Calculated properties

the gas-phase ligand exchange ScCl3 + Ga(CH3)3 → Sc(CH3)Cl2 + Ga(CH3)2Cl | ωB97X-D3(BJ) | Ga-Cl distance (new bond in the second product) 2.17 Å | Ga-Cl Mayer bond order (new bond in the second product) 1.04 | Hirshfeld charge on the Ga in the second product 0.53 e